Computed values

compound; symmetry; system; theory; remark; result
Be_B-doped cubic BN (F-43m) at 6.25% B-site occupancy (5.3×10^21 cm^-3); -; periodic array of neutral dopants, at the undoped r2SCAN lattice, no spin-orbit coupling; LAK on r2SCAN geometries; not checked against measurements; E_VBM − E_F of the pure host at equal hole concentration with a homogeneous compensating background charge 0.511 eV
amorphous In-Ga oxide (In:Ga = 2:1); -; "O atom (of a hydroxyl; neighbours Ga at 1.93 Å (which has 6 O), In at 2.08 Å (5 O); H at 1.011 Å; 1.01 Å from the defect) at an O vacancy holding two H (charge +2; as one H on metal and a hydroxyl; the missing O was bonded to 2 In and 2 Ga; nearest metals Ga at 1.8 Å, Ga at 1.9 Å, In at 2.7 Å, In at 3.2 Å and Ga at 3.5 Å)"; HSE06 on r2SCAN geometries; "such values missed their lab check; a learned potential made the glass; includes a lasting rearrangement of the glass"; "oxygen-17 quadrupolar coupling C_Q 6.09 MHz; EFG asymmetry parameter η 0.27"
SiI2(CH3)2* → SiI2CH3* + CH3* on Cu(111); -; -; r2SCAN+rVV10//rev-vdW-DF2; not checked against measurements; ΔE_rxn (species adsorbed separately) 0.96 eV
loss of one H atom from adsorbed CH3C(O)O to the Ir(100) surface, leaving CH2C(O)O* and H*; -; -; harmonic transition-state theory on optB88-vdW//rev-vdW-DF2; the same calculation in rev-vdW-DF2 missed its lab check on barriers; "log10 k_f(200 °C) in s⁻¹ 2.1; log10 k_f(300 °C) in s⁻¹ 3.7; log10 k_f(400 °C) in s⁻¹ 4.9; log₁₀(k_−1/s⁻¹), reverse step, per site with θ = 1 for each reacting adsorbate, T = 300 °C 4.3"
periclase (MgO); -; boron–hydrogen defect pair (B_Mg–H_i), charge +1, spin 1/2, about Cs symmetry, nucleus: O with 1 B at 1.51 Å and 5 Mg at 2.10 to 2.38 Å, 1.51 Å from the atom with the most spin, mean of 2 alike; PBEsol on HSE06 geometries; this charge is never the stable one; "¹⁷O isotropic hyperfine coupling constant -41.0 MHz; ¹⁷O dipolar hyperfine coupling T (A∥ = a_iso + 2T) -8.99 MHz; nuclear quadrupole coupling constant of ¹⁷O -4.15 MHz; spin-up minus spin-down electron count in the atom's Voronoi cell 0.056 electrons"
monoclinic HfO2; P21/c; scandium–copper defect pair (Sc_Hf–Cu_i), charge +1, spin 1/2, about C1 symmetry, nucleus: Hf with 7 O at 2.05 to 2.22 Å and 1 Cu at 2.59 Å, 2.59 Å from the atom with the most spin; r2SCAN on HSE06 geometries; "hardly checked against measurements for such a metal; the isotropic part lacks core polarization"; "isotropic hyperfine coupling constant of ¹⁷⁷Hf -5.62 MHz; axial part (A∥ − A_iso)/2 of the ¹⁷⁷Hf hyperfine tensor -0.30 MHz"
amorphous InZnO_x (In/Zn = 2/1); -; O atom (neighbours In at 2.07 Å (which has 5 O), In at 2.13 Å (5 O), In at 2.15 Å (6 O)), defect-free, quenched sample 3; r2SCAN ΔSCF; "not checked against measurements; a learned potential made the glass"; ΔBE(O 1s) relative to the O mean in the defect-free film -0.25 eV
chlorine-covered 2×1 silicon (001) surface; -; "band of the Ge-Si stretch of Si bonded to three Cl and Ge (mixed with the symmetric Si-Cl stretch of Cl bonded to Si; skeletal bend at Si bonded to three Cl and Ge; one mode per cell) at the reacting site after the step SiCl2(g) + Cl* → SiCl3* (at a surface Ge atom next to Ge), 2.4 nm² cell"; rev-vdW-DF2; the product may have lower forms; mean bond length ⟨r⟩ of the stretching bonds 2.403 angstrom